DFT results

CHfNTa (R3m, #160) was studied in DFT (r2SCAN), where its Ta–C nearest-neighbor distance equals 2.20 Å, its Hf–C nearest-neighbor distance equals 2.25 Å and its Ta–N nearest-neighbor distance equals 2.27 Å.